DFT results

CuO₃Sn (Ibca) | r2SCANh | calculated smallest valence-to-conduction band separation at the same k-point 2.57 eV | ρ 6.67 g/cc | E_hull (compound itself excluded from the hull) 66 meV per atom
CuMgNi2O4 (C2/m) | r2SCAN+U | largest site-resolved magnetic moment 1.65 μ_B | net magnetization 0.00 T
CCl₆Ho (P-1) | r2SCAN+rVV10 | cell volume per atom 23.6 Å^3/atom
Al₂BN₃ (Pm) | DFT-r2SCAN | formation enthalpy -1.28 eV atom⁻¹
AlGaMnTe₄ (Pmn2₁) | r2SCAN+rVV10 | net magnetic moment μ 0.00 μB/atom
AuLaS (P4/nmm) | r2SCAN+rVV10 | ρ 8.68 g/cc | E_hull (compound itself excluded from the hull) 59 meV per atom | atomization energy per atom 5.39 eV atom⁻¹ | DOS(E_F) 0.28 per eV per atom
HgNaTi (Pbcm) | DFT-r2SCAN | ρ 6.69 g/cc | E_hull (compound itself excluded from the hull) 54 meV per atom | atomization energy per atom 2.21 eV atom⁻¹ | DOS(E_F) 0.60 per eV per atom
MnPd₂ (1 0 3) surface (P4/mmm) | DFT-r2SCAN | specific surface energy 1.60 J/m^2
Mn₂NTi (I4/mmm) | DFT-r2SCAN | ρ 6.00 g/cc | E_hull (compound itself excluded from the hull) 37 meV per atom | atomization energy per atom 4.92 eV atom⁻¹ | DOS(E_F) 0.55 per eV per atom
AgGa2As (P1) | r2SCAN+rVV10 | cell volume per atom 20.0 Å^3/atom
ordered Sn₀.₅Si₀.₅O₂ (Pbcn) | r2SCAN+rVV10 | net magnetic moment μ 0.00 μB/atom
GeMnO₆Ti₂ (R3) | r2SCAN+U | cell volume per atom 11.3 Å^3/atom
CrP₄Sn₃ (P1) | r2SCAN+rVV10 | ρ 5.50 g/cc | E_hull (compound itself excluded from the hull) 60 meV per atom | atomization energy per atom 3.69 eV atom⁻¹ | DOS(E_F) 0.26 per eV per atom
AlHfMn₃Nb (0001) surface (P6₃mc) | DFT-r2SCAN | specific surface energy 2.08 J/m^2
MoNi₂S₅ (C2/m) | r2SCAN+rVV10 | cell volume per atom 16.2 Å^3/atom
Fe₃O₆Sc (C2/c) | r2SCAN+U | bulk elastic modulus 162 GPa
NaGeRuO5 (C2/c) | DFT-r2SCAN | shear elastic modulus 51 GPa | elastic modulus 132 GPa
Br₇GePtSm (P-1) | r2SCAN+rVV10 | ρ 5.07 g/cc | E_hull (compound itself excluded from the hull) 50 meV per atom
C₄CuEr₂Fe₂NiY₂ (P-4m2) | DFT-r2SCAN | ρ 7.18 g/cc | E_hull (compound itself excluded from the hull) 25 meV per atom | DOS(E_F) 0.25 per eV per atom
GeMnN₂ (Pmc2₁) | DFT-r2SCAN | formation enthalpy -0.39 eV atom⁻¹
Ba4Mn2Hf2O11 (P42/mmc), (211) surface | DFT-r2SCAN | specific surface energy 1.19 J/m^2
Ti3VO5 (Cm) | DFT-r2SCAN | ρ 5.02 g/cc | E_hull (compound itself excluded from the hull) 61 meV per atom | atomization energy per atom 6.50 eV atom⁻¹ | DOS(E_F) 0.27 per eV per atom
ScSi (Cmcm) | DFT-r2SCAN | formation enthalpy -0.65 eV atom⁻¹
Co₁₅Mn₂Sm₂ (R-3m) | DFT-r2SCAN (remark: 4f levels left out) | calculated electronic band gap 0.00 eV
Ba₂MoPdTe₄ (P-1) | DFT-r2SCAN | cell volume per atom 34.6 Å^3/atom
MnP₂Zn₂ (P-4m2) | r2SCAN+rVV10 | net magnetic moment μ 0.00 μB/atom
Al₂O₄V (P4₁22) | r2SCAN+U | formation enthalpy -3.02 eV atom⁻¹
SSb₂Se₃Sn (Pnma) | r2SCAN+rVV10 | cell volume per atom 27.2 Å^3/atom
Co₄Fe₃ (R3) | DFT-r2SCAN | ρ 8.51 g/cc | E_hull (compound itself excluded from the hull) 208 meV per atom | atomization energy per atom 4.68 eV atom⁻¹ | DOS(E_F) 0.76 per eV per atom
NiCuAuSe (Pm) | r2SCAN+rVV10 | net magnetic moment μ 0.00 μB/atom
Ba₃Ge₂Sn₄ (01-13) surface (P-3m1) | DFT-r2SCAN | work function φ 3.55 eV
Ba₂HNNiPd (Pmmm) | DFT-r2SCAN | minimum optical phonon frequency at q = 0 64 cm⁻¹ | maximum zone-center phonon frequency without the nonanalytic correction 955 cm⁻¹